DFT results

compound & space group & case & functional & remark & result \\
\hline
Mo3Si & Pm-3n & Si on Mo's site paired with interstitial Mo, lowest such form found & RPBE + dilute-defect thermodynamics & not checked against measurements & apparent activation energy of defect formation at 300 °C in the perfectly stoichiometric compound 5.88 eV; Arrhenius formation energy at 300 °C in Mo-rich material (0.2 at.% excess Mo) 7.16 eV; Arrhenius formation energy at 300 °C in Si-rich material (0.2 at.% excess Si) 4.60 eV \\
AlRu & Pm$\bar{3}$m & Al self-interstitial, Al-Al dumbbell on the Al site, approximately along ⟨110⟩ & r2SCAN + dilute-defect thermodynamics & not checked against measurements; uses lower magnetic states in which it wasn't relaxed & apparent activation energy of defect formation at 300 °C in the perfectly stoichiometric compound 5.52 eV; Arrhenius formation energy at 300 °C in Al-rich material (0.2 at.% excess Al) 5.04 eV; Arrhenius formation energy at 300 °C in Ru-rich material (0.2 at.% excess Ru) 6.00 eV \\
W$_{5}$Si$_{3}$ & I4/mcm & W_Si–Si_i complex, lowest-energy structure identified & PBEsol + dilute-defect thermodynamics & not checked against measurements & apparent activation energy of defect formation at 300 °C in the perfectly stoichiometric compound 5.29 eV; Arrhenius formation energy at 300 °C in Si-rich material (0.2 at.% excess Si) 5.85 eV; Arrhenius formation energy at 300 °C in W-rich material (0.2 at.% excess W) 5.07 eV \\
TiSi2 & Cmcm & interstitial Si, in an open site, not as a dumbbell, lowest such form found & PBEsol + dilute-defect thermodynamics & not checked against measurements & apparent activation energy of defect formation at 300 °C in the perfectly stoichiometric compound 4.37 eV; Arrhenius formation energy at 300 °C in Si-rich material (0.2 at.% excess Si) 3.84 eV; Arrhenius formation energy at 300 °C in Ti-rich material (0.2 at.% excess Ti) 5.12 eV \\
Al5W & P6322 & Al vacancy, site of multiplicity 2 and symmetry 3.2, lowest such form found & PBEsol + dilute-defect thermodynamics & the same calculation in r2SCAN missed its lab check on diffusion in compounds & apparent activation energy of defect formation at 300 °C in the perfectly stoichiometric compound 1.68 eV; Arrhenius formation energy at 300 °C in Al-rich material (0.2 at.% excess Al) 1.93 eV; Arrhenius formation energy at 300 °C in W-rich material (0.2 at.% excess W) 1.43 eV \\
TaSi2 & P6222 & Ta on Si's site & RPBE + dilute-defect thermodynamics & not checked against measurements & apparent activation energy of defect formation at 300 °C in the perfectly stoichiometric compound 3.08 eV; Arrhenius formation energy at 300 °C in Si-rich material (0.2 at.% excess Si) 5.74 eV; Arrhenius formation energy at 300 °C in Ta-rich material (0.2 at.% excess Ta) 0.00 eV \\
Cu3Al & Pmmn & Cu vacancy, site of multiplicity 2 and symmetry mm2, with the a axis shorter than b & PBEsol + dilute-defect thermodynamics & the same calculation in r2SCAN missed its lab check on diffusion in compounds & apparent activation energy of defect formation at 300 °C in the perfectly stoichiometric compound 1.03 eV; Arrhenius formation energy at 300 °C in Al-rich material (0.2 at.% excess Al) 0.93 eV; Arrhenius formation energy at 300 °C in Cu-rich material (0.2 at.% excess Cu) 1.12 eV \\
NbAl$_{3}$ & I4/mmm & Al-site vacancy, D0_22 structure, Wyckoff multiplicity 4, site symmetry -4m2 & r2SCAN + dilute-defect thermodynamics & this method missed its lab check on diffusion in compounds & apparent activation energy of defect formation at 300 °C in the perfectly stoichiometric compound 2.53 eV; Arrhenius formation energy at 300 °C in Al-rich material (0.2 at.% excess Al) 3.15 eV; Arrhenius formation energy at 300 °C in Nb-rich material (0.2 at.% excess Nb) 2.07 eV \\